Computed values

| compound | symmetry | theory | volume [Å³/atom] |
|---|---|---|---|
| BaCu2O(AsO4) | P2_12_12_1 | r²SCAN | 14.3 |